* short-circuited Ru(0001)/Hf0.5Zr0.5O2(111)/Ru(0001) capacitor with a polar Pca2_1 film, 4 cation planes thick, ordered alloy, hcp Ru strained to fit the film, abrupt single-domain model, polarization counted from cubic fluorite, at the interface that the polarization points away from: r2SCAN+rVV10 (remark: not checked against measurements) O(film)–Ru(electrode) contacts per unit interface area 11.0 per nm², minimum d(O–Ru) across the interface (film O, electrode Ru) 1.98 Å, avg. contact length, film O to electrode Ru 2.18 Å, Zr(film)–Ru(electrode) contacts per unit interface area 17.7 per nm², minimum d(Zr–Ru) across the interface (film Zr, electrode Ru) 2.98 Å, avg. contact length, film Zr to electrode Ru 3.45 Å